{"compound": "BaH4Sb4Sr3", "space_group": "No. 1", "method": "PBEsol", "average distance d_avg from Sr to the 2 nearest atoms [Å]": 2.957}